Simulation summary

hydroxylated m-HfO2(-111) with terminal and bridging OH coverages of 2.3 and 2.3 nm⁻², surface Hf atom (bonded to 6 O, and to N of the adsorbate; 1.9 Å below the adsorbate-free surface's top heavy atom) beside intact adsorbed aniline, adsorbed at a surface density of 0.76 × 10¹⁴ per cm²
functional: r²SCAN on r²SCAN+rVV10 geometries
atoms-in-molecules (AIM) charge on Hf in the ground state: 2.63 e
Bader charge on Hf in the core-hole state, including the charge of the hole: 2.77 e